formula, symmetry, functional, "energy of mixing ΔE_mix (reference states: Fr3HF2 and Fr3HBr2, both in space group P-3m1) [meV/atom]"
Fr6H2Br3F, Cm, hybrid DFT (HSE06), 22.11